{"compound": "alpha-aluminum(III) oxide", "space_group": "R-3c", "system": "interstitial Fe atom, global-minimum configuration found for each charge state", "method": "r2SCAN", "remark": "the supercell may bias an open shell's anisotropy; not checked against measurements", "gradient of formation energy against tensile biaxial strain, (001) plane, charge +1, p-type limit (EF at VBM) [meV/%]": -144, "formation energy change per unit tensile strain under [100] uniaxial stress, q = +1, EF at the valence band maximum [meV/%]": -51}
{"compound": "reaction of RuO(NH₂)F₃ with NH₃ to form RuO(NH₂)₂F₂ and HF in the gas phase", "method": "PW6B95-D3(BJ)//ωB97X-D3(BJ)", "remark": "the same calculation in ωB97M-V missed its lab check on activation energies", "enthalpy of the singlet transition state relative to the separated reactants at 298 K [kJ/mol]": -20.9}
{"compound": "lone Co adatom on the Pt-alloyed Ru(0001) surface, with Pt in 25% of top-layer sites", "method": "PBEsol", "remark": "not checked against measurements; the added element's arrangement is assumed", "ΔE_hop, easy direction [eV]": 0.634}
{"compound": "bare Ti(0001)", "system": "C atom (in C5H14NSi; bonded to 3 H and N) of reacted SiMe3(NMe2) (split into C5H14NSi (on Ti) and H (on Ti)), coverage 0.84 per nm²", "method": "PBEsol ΔSCF on r2SCAN+rVV10 geometries", "remark": "not checked against measurements; other products may be lower", "core-level C 1s binding-energy shift (relative to C bonded to 3 H and N in gaseous SiMe3(NMe2), after adding the adsorbate-free surface's work function) [eV]": -0.84}
{"compound": "polar Pca2₁ phase of HfO₂ with 6.25 cat.% Ho and compensating vacancies on 1.56% of O sites", "system": "fully relaxed, one Hf₃₀Ho₂O₆₃ SQS, uniform shift-across (SA) switching path through Pbcm, O passing through the cation planes", "method": "r2SCAN+rVV10", "mean anion travel with respect to the cation sublattice [Å]": 0.703, "path-averaged effective charge of an anion [e]": -2.03}
{"compound": "Rh(acac)2* + O* → Rh(CH₃C(O)CHC(CH₂)O)(acac)* + OH* on Rh(100)", "system": "acac: acetylacetonate", "method": "harmonic transition-state theory on optB88-vdW//rev-vdW-DF2", "remark": "the same calculation in rev-vdW-DF2 missed its lab check on barriers", "log10 of the forward rate constant in s⁻¹ at 200 °C, per site at unit coverages": 5.0, "log10 of the forward rate constant in s⁻¹ at 300 °C, per site at unit coverages": 6.2, "log10 of the forward rate constant in s⁻¹ at 400 °C, per site at unit coverages": 7.1, "log10 of the reverse rate coefficient in s⁻¹ per surface site at 300 °C, for unit coverages of the reacting species": 3.4}
{"compound": "zb-AlN:Mg,Hf with Mg on 12.5% and Hf on 12.5% of cation sites", "system": "fully relaxed Al₃₆Mg₆Hf₆N₄₈ supercell, one special quasi-random structure", "method": "HSE06 on r2SCAN+rVV10 geometries", "remark": "not checked against measurements", "energy relative to the wurtzite phase [meV per formula unit]": 41.8}
{"compound": "fluorinated silica glass (SiOF) at 7 at.% F (simulated as Si₃₆F₈O₆₈)", "system": "reaction Si-F + H2S → Si-SH + HF of one molecule with one Si-F bond, for a single 1.58 Å bond judged typical, the attacked silicon binding fluorine at 1.58 Å and three oxygen atoms at 1.60, 1.62 and 1.62 Å, the leaving fluorine binding 1 Si", "method": "r2SCAN on r2SCAN+rVV10 geometries", "remark": "the same calculation in r2SCAN+rVV10 missed its lab check on reaction energies; the glass is a bond-switching model", "ΔE_rxn (vs. free molecule + empty glass, by-product removed to the gas phase, negative = favourable) [eV]": 1.25}
{"compound": "amorphous 1:3:6 indium-gallium-zinc oxide", "system": "O atom (bonded to 2 Ga and 1 Zn; 3.08 Å from the defect) at an O vacancy (charge +2; the missing O was bonded to 4 Zn; nearest metals Zn at 2.4 Å, Zn at 2.8 Å, Zn at 3.0 Å, Zn at 3.1 Å and Ga at 3.6 Å)", "method": "LAK on r2SCAN geometries", "remark": "such values missed their lab check; a learned potential made the glass; includes a lasting rearrangement of the glass", "C_Q(¹⁷O) [MHz]": 5.12}
{"compound": "α-quartz SiO2(0001) with 9.7 F per nm²", "system": "etch step (*O)SiF3 + F(g) → *O• + SiF4(g) (F• breaking the last Si-O back bond, from the Si side; once the site has reacted with 1 HF), 1.44 nm² cell", "method": "r2SCAN+rVV10", "silicon-fluorine distance in the transition-state geometry, for the bond that forms [Å]": 2.01, "interatomic Si-O distance in the activated complex (bond cleaved by the reaction) [Å]": 1.62, "lower bound on the imaginary frequency of the first-order saddle point [1/cm]": 246}
{"compound": "bare β-Si3N4(0001)", "system": "reaction ZrCl4 → ZrCl3* + Cl* (dissociative adsorption), cell area 1.50 nm²", "method": "rev-vdW-DF2//r2SCAN+rVV10", "remark": "not checked against measurements", "binding energy of the reactant to the surface (negative if bound) [eV]": -5.51, "reaction energy referenced to the separated reactants, for the most favourable site found [eV]": -5.85}
{"compound": "wolfram", "space_group": "Im-3m", "system": "niobium atoms randomly occupying tungsten lattice sites, 12.0 defects per 100 lattice sites", "method": "PBEsol", "theoretical density [g cm⁻³]": 18.2, "volume dilatation referred to a perfect lattice of as many sites (uncertain by no less than 0.5 percentage points) [%]": 1.4}
{"compound": "clean GaN (10-10)", "system": "reaction C3H8(g) → CH(CH3)2* + H* (dissociative adsorption; CH(CH3)2 goes to the Ga atom and H to the N atom) at two top atoms that face each other across a trough (bare Ga and bare N), 1.32 nm² supercell", "method": "r2SCAN+rVV10", "remark": "not checked against measurements", "E_ads of the unreacted molecule (negative = bound) [eV]": -0.51, "energy of reaction, from isolated reactants to product [eV]": -1.10}
{"compound": "γ-InSe (R3m) with As on 2% of the Se sites (3.4×10²⁰ cm⁻³)", "system": "bulk layered crystal, periodic array of neutral dopants, site beside 3 In (in its layer's lower half, along z), at the undoped r2SCAN+rVV10 lattice, site symmetry 3m, no spin-orbit coupling", "method": "r2SCAN on r2SCAN+rVV10 geometries", "remark": "the same calculation in HSE06 missed its lab check; another form is close in energy, and other methods may prefer it", "calculated bandgap shift upon doping, measured between the host-like band edges [eV]": -0.057}
{"compound": "pristine copper (111) substrate", "system": "O atom (in CO; bonded to C; one of 2 alike) of the adsorbed product of the step Co(C5H5)(CO)* → Co(C5H5)* + CO* (earlier: CoCp(CO)2 dissociates at its bond to CO), adsorption density 1.14 nm⁻²", "method": "r2SCAN on r2SCAN+rVV10 geometries", "remark": "may be in another magnetic state; the product may have lower forms", "O Bader charge (ground state) [e]": -1.09, "Bader charge on core-ionised O, counting the hole's positive charge [e]": -0.73, "extra electrons in the adsorbate's Bader volumes with the core hole relative to the ground state (overestimate of charge transfer)": 1.02}
{"compound": "OH-terminated amorphous InGaZnO₄ (6.9 OH nm⁻²)", "system": "band of the O-H stretch of hydrogen-bonded OH bonded to two Zn (one mode per cell) at the reacting site before the step O-H* + O-AlMe2* → (O)2AlMe* + CH4 (earlier: AlMe3 monomer binds at O-H and loses Me as CH4), 1.2 nm² surface cell", "method": "PBEsol", "remark": "not checked against measurements; one small patch, and a learned potential made the glass; rough, from few k-points", "IR band intensity per simulation cell (sum over both field directions parallel to the surface) [km/mol]": 480}
{"compound": "the reaction Sc(Me-amd)Cp2* → Sc(Me-amd)(Cp)* + (Cp)* on Al/Sc-terminated Al3Sc(111) precovered with 2.0 (Cp) per nm²", "system": "2.03 nm² cell, Me-amd: N,N'-dimethylacetamidinate", "method": "harmonic transition-state theory on optB88-vdW//rev-vdW-DF2", "remark": "the same calculation in rev-vdW-DF2 missed its lab check on clean surfaces' barriers; the path may rise further; any barrier to entering the layer is left out; only an estimate, as no saddle converged; may be too fast, as any rise to the separated fragments isn't counted", "log10(reaction probability per collision from the gas) at 300 °C, site blocking by the layer ignored": -1.8}
{"compound": "zinc-blende indium monophosphide", "system": "interstitial In, net magnetization 1 μB (q = +2), 0 μB (q = +1)", "method": "HISS", "configuration coordinate displacement ΔQ for the +2/+1 transition [amu^½ Å]": 1.64, "largest atomic displacement between the +2 and +1 charge states [Å]": 0.08}
{"compound": "bare 4H-SiC(11-20)", "system": "recoil ejection of Si from the surface, Si atom 0.23 Å below the topmost atom, with 3 Si-C bonds to the surface, 14.0 eV recoil along the outward surface normal, 1.07 nm² cell, 0 K, single trajectory", "method": "r2SCAN molecular dynamics", "magnetization integrated over the atomic spheres of the Si at 54.75 fs [μ_B]": 0.44, "magnetization integrated over the atomic spheres of the Si at 69.74 fs [μ_B]": 0.50, "magnetization integrated over the atomic spheres of the Si at 90.53 fs [μ_B]": 0.54}
{"compound": "MgZnO2 (Pmc21) with W on 6.25% of the Mg sites (1.3×10²¹ cm⁻³)", "system": "ordered alloy, periodic array of neutral dopants, at the undoped r2SCAN lattice, site symmetry m, no spin-orbit coupling", "method": "TASK on r2SCAN geometries", "remark": "not checked against measurements; another form is close in energy, and other methods may prefer it; the conduction band edge is ill-defined", "doping-induced energy shift of the lowest sublevel of the split minority-spin conduction band minimum [eV]": -0.887, "weight of the conduction band minimum (CBM) state in its lowest split level, minority spin [%]": 48, "dopant-induced shift ΔE of the second-lowest sublevel of the minority-spin conduction-band edge [eV]": 0.552, "minority-spin spectral weight carried by the second-lowest level arising from the splitting of the conduction band minimum (CBM) [%]": 49}
{"compound": "OH/H-terminated Ge(100)-(2×1) (one of each per dimer, all OH on the same side of the dimer row)", "system": "Ru atom (in HO4Ru; bonded to 4 O) of reacted RuO4 (turned into HO4Ru (with H from the slab, on Ge)), adsorption density 0.78 nm⁻²", "method": "r2SCAN ΔSCF on r2SCAN+rVV10 geometries", "remark": "not checked against measurements; other products may be lower; less sure, as electrons probably drifted into a level that the hole pulls down; less sure for a transition metal in a compound", "Ru 3d5/2 binding energy shift relative to Ru bonded to 4 O in gas-phase RuO₄ [eV]": -8.42, "final-state term of ΔBE(Ru 3d5/2) vs. gas-phase RuO₄ (reference Ru bonded to 4 O) [eV]": -2.37}
{"compound": "hydroxylated monoclinic HfO₂(-111) surface (2.3 terminal OH/nm², 2.3 bridging OH/nm²)", "system": "surface O atom (bonded to H and Hf, and to Ta of the adsorbate; 0.1 Å above the adsorbate-free surface's top heavy atom) beside the adsorbed product of the step O-H* + Ta(NMe2)5 → O-Ta(NMe2)4* + HNMe2, adsorption density 0.76 nm⁻²", "method": "r2SCAN ΔSCF on r2SCAN+rVV10 geometries", "remark": "its lab check passed, but had no case like this; the product may have lower forms", "EB(O 1s) (adsorbate-free surface E_vac = 0, calibrated to one experimental line) [eV]": 536.58, "binding energy offset of the oxygen 1s photoemission peak from the substrate's own peak [eV]": 1.38, "initial-state component of the O 1s binding energy shift with respect to the substrate line [eV]": 0.57, "final-state (screening) contribution to the O 1s binding energy shift from the substrate line [eV]": 0.81}
{"compound": "hydroxylated monoclinic ZrO2(-111), with 4.5 bridging OH per nm²", "system": "reaction O-H* + MgCp2 → O-Mg(C5H5)* + CpH (first ligand exchange), 1.33 nm² cell", "method": "HSE06-D3(BJ)//r2SCAN+rVV10", "remark": "not checked against measurements", "final-state energy with the by-product desorbed, referenced to the isolated reactants [eV]": -0.72, "energy of the separated products relative to the separated reactants for the best site identified [eV]": -1.61, "pre-desorption reaction energy E_rxn (vs. separated reactants) [eV]": -1.67, "energy change on desorption of the product molecule (adsorbed → gas) [eV]": 0.96}
{"compound": "carbon", "space_group": "Fd-3m", "system": "Fe at a substitutional site, charge -1, spin 1/2, about C3v symmetry, nucleus: C with 4 C at 1.52 to 1.55 Å, 3.97 Å from the atom with the most spin, mean of 3 alike", "method": "r2SCAN on HSE06 geometries", "site spin magnetisation (Voronoi-cell integration) [electrons]": 0.009}